Computed values

[hybrid DFT (HSE06)] Sr4PbO5 (P21/m): theoretical least direct gap = 3.89 eV